According to rev-vdW-DF2//r2SCAN+rVV10, the etch step (*Si)2(*SiH)SiH + HF(g) + HF(g) → (*Si)2(*SiH)SiF + HF(g) + H2(g) (HF replacing H, with a second HF as the proton's relay) on Si(100)-(2×1), with one H on each dimer atom (1.18 nm² cell) (remark: not checked against measurements) has an initial-state coadsorption energy E_coads for both molecules (negative values indicate binding) of -0.48 eV, a reaction energy at infinite separation of both reactants and products of -0.98 eV, an energy of the adsorbed product state with respect to the separated reactants of -1.37 eV and a total desorption energy of both gaseous products of 0.38 eV. At the HSE06-D3(BJ)//r2SCAN+rVV10 with a CCSD(T) cluster correction level, the etch step (*C)3SiH + H2O(g) + H2O(g) → (*C)3Si(OH) + H2(g) + H2O(g) (H2O replacing H, with a second H2O as the proton's relay) on 4H-SiC(0001):H (1 H per top Si) (0.98 nm² cell) (remark: not checked against measurements; on the hexagonally stacked one of this polytype's two terraces) shows an E(slab with both reactants co-adsorbed) − E(slab) − ΣE(isolated molecules) of -0.43 eV, an energy of reaction for infinitely separated reactants and products of -0.90 eV, an energy change on forming the adsorbed products from the separated reactants of -1.20 eV and a total desorption energy of the two gaseous products of 0.30 eV. At the RPBE//r2SCAN+rVV10 level, the etch step *Ga + *NH + HCl(g) + H2O(g) → *Ga-Cl + *NH-H + H2O(g) (HCl splitting its H-Cl bond over Ga and NH, with H2O as the proton's relay) on GaN(10-10), with one OH on each top Ga and one H on each top N (0.99 nm² cell) (remark: not checked against measurements) shows an E(slab with both reactants co-adsorbed) − E(slab) − ΣE(isolated molecules) of -0.14 eV, an energy of reaction for infinitely separated reactants and products of 1.69 eV, an energy change on forming the adsorbed products from the separated reactants of 1.73 eV and a desorption energy of the gas-phase product of -0.04 eV. At the RPBE//r2SCAN+rVV10 level, the etch step (*O)SiF3 + HF(g) + HF(g) → *OH + HF(g) + SiF4(g) (HF breaking the last Si-O back bond, with a second HF as the proton's relay; once the site has reacted with 1 HF) on amorphous SiO2 with 4.1 F per nm² (at the Si that starts bonded to F at 1.56, F at 1.57, F at 1.57 and O at 1.61 Å, whose 1.61 Å bond breaks, 1.45 nm² cell) (remark: not checked against measurements; one patch of a glass that a learned potential made; one site of one small amorphous model; the surface is metastable, as it has a lower form) shows an E(slab with both reactants co-adsorbed) − E(slab) − ΣE(isolated molecules) of 0.09 eV, an energy of reaction for infinitely separated reactants and products of -0.62 eV, a rxn energy (sep. reactants → sep. products, best site found) of -0.63 eV, an energy change on forming the adsorbed products from the separated reactants of -0.39 eV and a total desorption energy of the two gaseous products of -0.23 eV. According to HSE06-D3(BJ)//r2SCAN+rVV10, the etch step (*Ge)2(*SiH)GeF + HF(g) + H2O(g) → (*Ge)2GeF2 + *SiH2 + H2O(g) (HF breaking the Ge-Si dimer bond, with H2O as the proton's relay) on Si0.5Ge0.5(100)-(2×1), with one H on each dimer atom (1.22 nm² cell) (remark: not checked against measurements; one random arrangement of the alloy) has an initial-state coadsorption energy E_coads for both molecules (negative values indicate binding) of -0.89 eV, a reaction energy at infinite separation of both reactants and products of -0.62 eV, an energy of the adsorbed product state with respect to the separated reactants of -0.89 eV and a product desorption energy of 0.27 eV. According to HSE06-D3(BJ)//r2SCAN+rVV10, the etch step *TiF + *O + HF(g) + HF(g) → *TiF-F + *O-H + HF(g) (HF splitting its H-F bond over TiF and O, with a second HF as the proton's relay) on TiO2(110) (rutile, fluorinated, terminal F: 5.2 nm⁻², bridging F: 5.2 nm⁻²) (1.15 nm² cell) (remark: not checked against measurements; sensitive to the slab's thickness; the surface is metastable, as it has a lower form) has an initial-state coadsorption energy E_coads for both molecules (negative values indicate binding) of -0.60 eV, a reaction energy at infinite separation of both reactants and products of 0.87 eV and an energy of the adsorbed product state with respect to the separated reactants of 0.56 eV. According to HSE06-D3(BJ)//r2SCAN+rVV10 with a ωB97M-V cluster correction, the etch step (*Ge)3GeH + H2O(g) + H2O(g) → (*Ge)2GeH(OH) + *GeH + H2O(g) (H2O breaking the Ge-Ge back bond, with a second H2O as the proton's relay) on Ge(111), with one H on each top Ge atom (1.25 nm² cell) (remark: not checked against measurements) has an E(slab with both reactants co-adsorbed) − E(slab) − ΣE(isolated molecules) of -0.47 eV, an energy of reaction for infinitely separated reactants and products of 0.93 eV, an energy change on forming the adsorbed products from the separated reactants of 0.69 eV and a desorption energy of the gas-phase product of 0.24 eV. According to r2SCAN+rVV10, the etch step *Zr + *OH + HF(g) + NH3(g) → *Zr-F + H2O(g) + NH3(g) (HF turning OH into H2O, with NH3 as the proton's relay) on hydroxylated m-ZrO2(-111) (4.5 bridging OH nm⁻²) (1.33 nm² cell) (remark: not checked against measurements) has an initial-state coadsorption energy E_coads for both molecules (negative values indicate binding) of -1.96 eV, a reaction energy at infinite separation of both reactants and products of -0.51 eV, an energy of the adsorbed product state with respect to the separated reactants of -2.39 eV and a total desorption energy of both gaseous products of 1.88 eV. At the HSE06-D3(BJ)//r2SCAN+rVV10 level, the etch step (*NH)2(*O)SiF + HF(g) + H2O(g) → (*NH)(*O)SiF2 + *NH2 + H2O(g) (HF breaking the Si-N back bond, with H2O as the proton's relay) on NH2/OH/NH-terminated a-Si2N2O (1.7, 3.4 and 3.4 groups/nm², respectively) (at the Si that starts bonded to F at 1.59, O at 1.64, N at 1.69 and N at 1.71 Å, whose 1.71 Å bond breaks, 1.18 nm² cell) (remark: not checked against measurements; one patch of a glass that a learned potential made; one site of one small amorphous model; the surface is metastable, as it has a lower form) shows an E(slab with both reactants co-adsorbed) − E(slab) − ΣE(isolated molecules) of -1.15 eV. At the rev-vdW-DF2//r2SCAN+rVV10 level, the etch step *Hf + *OH + HCl(g) + H2O(g) → *Hf-Cl + H2O(g) + H2O(g) (HCl turning OH into H2O, with H2O as the proton's relay) on aminated monoclinic HfO2(001), with 3.8 bridging NH2 and 3.8 bridging OH per nm² (1.06 nm² cell) (remark: not checked against measurements; the surface is metastable, as it has a lower form) shows an initial-state coadsorption energy E_coads for both molecules (negative values indicate binding) of -0.72 eV and a most favorable ΔE_r among the sites examined, with reactants and products both at infinite separation of 0.70 eV. According to HSE06-D3(BJ)//r2SCAN+rVV10, the etch step *AlF2 + *O + HF(g) + H2O(g) → *AlF2-F + *O-H + H2O(g) (HF splitting its H-F bond over AlF2 and O, with H2O as the proton's relay) on Al2O3 (amorphous, F coverage 7.2 nm⁻²) (at a site with one Al that starts bonded to F at 1.65, F at 1.72, O at 1.79 and O at 1.82 Å, 1.11 nm² cell) (remark: not checked against measurements; one patch of a glass that a learned potential made; one site of one small amorphous model; the surface is metastable, as it has a lower form) has an E(slab with both reactants co-adsorbed) − E(slab) − ΣE(isolated molecules) of -2.15 eV. According to ωB97M-V//r2SCAN+rVV10, the etch step *In + *PH + HF(g) + HF(g) → *In-F + *PH-H + HF(g) (HF splitting its H-F bond over In and PH, with a second HF as the proton's relay) on InP(100)-(2×2), ending in P dimers with one H each (1.39 nm² cell) (remark: not checked against measurements) has an initial-state coadsorption energy E_coads for both molecules (negative values indicate binding) of -0.91 eV, a reaction energy at infinite separation of both reactants and products of -0.58 eV, an energy of the adsorbed product state with respect to the separated reactants of -1.06 eV and a product desorption energy of 0.48 eV. At the rev-vdW-DF2//r2SCAN+rVV10 level, the etch step (*N)2(*NH)SiCl + HF(g) + NH3(g) → (*N)2(*NH)SiF + HCl(g) + NH3(g) (HF replacing Cl, with NH3 as the proton's relay) on β-Si3N4(0001) slab covered with 6.0 Cl/nm² and 6.0 NH/nm² (1.50 nm² cell) (remark: not checked against measurements) shows an E(slab with both reactants co-adsorbed) − E(slab) − ΣE(isolated molecules) of -0.93 eV and an energy of reaction for infinitely separated reactants and products of -0.54 eV. At the rev-vdW-DF2//r2SCAN+rVV10 level, the etch step *AlF + *NH + HF(g) + H2O(g) → *AlF-F + *NH-H + H2O(g) (HF splitting its H-F bond over AlF and NH, with H2O as the proton's relay) on F/H-terminated AlN(10-10) (one F per surface Al, one H per surface N) (0.93 nm² cell) (remark: not checked against measurements) shows an E(slab with both reactants co-adsorbed) − E(slab) − ΣE(isolated molecules) of -1.11 eV, an energy of reaction for infinitely separated reactants and products of 0.99 eV, an energy change on forming the adsorbed products from the separated reactants of 0.36 eV and a desorption energy of the gas-phase product of 0.63 eV.